When Mg randomly substituted for Mo in Mo (space group Im3̄m, No. 229) (N_defects/N_sites = 3.0/100) is calculated with GGA-PBEsol, the shortest Mg–Mg distance is 2.70 Å, the closest Mg···Mo contact is 2.73 Å and the shortest Mo–Mo distance is 2.60 Å.
When Cu(CF3C(O)CC(CF3)O)(vtms) adsorbed on Al/Cu-terminated θ-CuAl2(101) (vtms: vinyltrimethylsilane, SiC5H12) is calculated with rev-vdW-DF2 (remark: a bond is so stretched that an adsorbate may be little more than its pieces), the longest carbon-carbon bond length in the adsorbate is 1.53 Å, the largest C-Si bond length inside the adsorbate is 1.90 Å, the largest O-C bond length inside the adsorbate is 1.35 Å and the largest C-F bond length inside the adsorbate is 1.37 Å.
We ran DD-r2SCAN + one-dimensional multiphonon theory with HSE06 coupling on a defect pair of a substitutional Al impurity at the Si site and antisite Si on the N sublattice in β-Si₃N₄ (3-fold Si-coordinated N site, mean distance 1.73 Å, total magnetic moment 1 μB for q = +3 and 0 μB for q = +2, metastable configuration for q = +3) (remark: it has rearranged away from the named sites; one charge is never the lowest (negative U); the repulsion is overstated; such values missed their lab check badly, and real capture can be far faster) and found that its σp(T = 300 K) for direct multiphonon capture of a hole at a defect of charge +2 is 2.7e-24 cm².
When an O atom (bonded to 2 In and 2 Zn; to 2 In and 1 Zn without the defect; 2.39 Å from the defect) at interstitial H (charge -1; as H on metal; nearest metals Zn at 1.7 Å, In at 1.9 Å, In at 2.8 Å, Zn at 2.8 Å and Zn at 2.9 Å) in amorphous In-Zn-O with In:Zn = 1:5 is calculated with HSE06 on r2SCAN geometries (remark: such values missed their lab check; a learned potential made the glass; usually not the lowest form at this charge), the ¹⁷O NMR quadrupolar coupling parameter C_Q is -4.81 MHz.
When a defect pair of a substitutional Be impurity at the B site and H at an interstitial site in zincblende BAs (lowest-energy structure taken separately for each charge) is calculated with HSE06 hybrid DFT (remark: the pair may not be bound; not checked against measurements), the thermodynamic transition level ε(0/-2) relative to the valence band maximum at a hydrostatic volumetric strain of -1.5% is 1.528 eV, the thermodynamic transition level ε(0/-2) relative to the valence band maximum at a hydrostatic volumetric strain of +1.5% is 1.495 eV, the charge transition level ε(0/-2) relative to the VBM at -2% biaxial strain in the (001) plane, most favorable defect orientation is 1.433 eV, the charge transition level ε(0/-2) relative to the VBM at +2% biaxial strain in the (001) plane, most favorable defect orientation is 1.286 eV, the (0/-2) charge transition level above the VBM at -1% strain under uniaxial stress along [110], most favorable defect orientation is 1.443 eV and the (0/-2) charge transition level above the VBM at +1% strain under uniaxial stress along [110], most favorable defect orientation is 1.442 eV.
We ran r2SCAN with half a core hole on an O atom (neighbours Zn at 2.02 Å (which has 5 O), In at 2.10 Å (5 O), In at 2.23 Å (6 O)) in amorphous In-Ga-Zn-O (In:Ga:Zn = 2:1:3) (pristine structure from quench run 4, 1 eV line broadening, absolute energy scale set by the measured peak of ZnO) (remark: such values missed their lab check; a learned potential made the glass) and found that its E_onset (O K-edge, σ = 0.25 Mb) is 530.86 eV, its O K-edge XAS centroid (528–548 eV) is 538.12 eV, its O K-edge XANES peak energy (peak 1 of 4) is 532.7 eV, its O K-edge absorption peak energy (2nd of 4 peaks) is 536.5 eV, its oxygen K-edge NEXAFS peak position (3rd peak out of 4) is 538.6 eV and its O K-edge XANES peak energy (peak 4 of 4) is 546.8 eV.
When the reaction Ir(EtCp)(chd)* + O* → Ir(cyclo[CH2CHCHCHCHCH])(EtCp)* + OH* on Ir(111) precovered with 5.0 O per nm² (1.61 nm² cell, chd: 1,3-cyclohexadiene) is calculated with rev-vdW-DF2 (remark: this method missed its lab check on clean surfaces' barriers; an adsorbed state may be short-lived), the Ea relative to separately adsorbed reactants is 1.15 eV.
When an In atom (neighbours O at 1.98, 1.99, 2.08 and 2.10 Å; nearest metal In at 3.20 Å; 5.45 Å from the defect) at an O vacancy holding one H (charge 0; as H on metal; the missing O was bonded to 2 In and 1 Ga; nearest metals Ga at 2.1 Å, In at 2.4 Å, In at 2.8 Å, In at 3.2 Å and In at 3.5 Å) in amorphous In-Ga-Zn-O (In:Ga:Zn = 10:1:1) is calculated with r2SCAN meta-GGA (remark: a learned potential made the glass; it may ionize in a larger cell; this form is never the stable one in HSE06), the s-channel spin population in the atom's projector augmented-wave sphere is 0.003 electrons, the α minus β p-electron population in the atom's PAW sphere is -0.001 electrons and the d-projected spin population within the atomic PAW sphere is 0.000 electrons.